[PBEsol] Ca₃Sn₂O₇ (I4/mmm): hole effective mass (harmonic mean over directions) = 1.176 mₑ
[mBJ] 8H-SiC (P63mc), -0.8% biaxial strain in the (11-20) plane: hole effective mass (harmonic mean over directions) = 0.609 mₑ [observed: unstrained SiC (4H, P63mc): hole mass 1 m_e (300 K)]